At the LAK level, tetragonal Al4As4InSb (I-4m2) (biaxial ε_∥ = +0.8%, (001) plane) shows an effective mass of electrons of 0.18 m_e.
According to r2SCAN+D3(BJ), C12H4F4Cl2Se2 (P-1) (-0.5% uniaxial strain along [010]) (remark: doubtful) has an effective mass of electrons of 4.92 m_e.